| formula | system | theory | remark | result |
|---|---|---|---|---|
| perovskite SrTiO3 with 2 Na for Sr and 2 Nb for Ti in 8 formula units | one quasi-random cell, stress-free, space group Cm, pseudocubic axes a ≤ b ≤ c, single domain at 0 K and fixed strain | LDA | the same calculation in r2SCAN+rVV10 missed its lab check; functionals give different space groups; seems to include a switch that may be irreversible; the cell is polar, so this may be a frozen ferroelectric's response; omits the quantum motion that keeps real SrTiO3 non-polar | permittivity between fields of ±1 MV/cm (along c) 228; polarization induced by 1 MV/cm (along c, in the stiffer sense) 10.08 μC/cm²; energy density stored at 1 MV/cm (along c, in the stiffer sense) 4.36 J/cm³; polarization induced by 1 MV/cm (along c, in the softer sense) 30.10 μC/cm²; energy density stored at 1 MV/cm (along c, in the softer sense) 12.16 J/cm³ |
| (001) TiO$_2$/GeO$_2$ SL (anatase) | (5,1) stacking, σ = 0, space group I$\bar{4}$m2, a ≤ b in the ideal anatase cell, single domain, 0 K, clamped (fixed-strain) response | PBEsol | the same calculation in r2SCAN+rVV10 missed its lab check | permittivity between fields of ±1 MV/cm (normal to the layers) 20.7; polarization induced by 1 MV/cm (normal to the layers) 1.75 μC/cm²; energy density stored at 1 MV/cm (normal to the layers) 0.87 J/cm³ |